Computed values

Task: estimate the DFT-PBE result for IrCo (R-3m) (remark: not the ground state).
Answer: V/N 12.9 Å^3/atom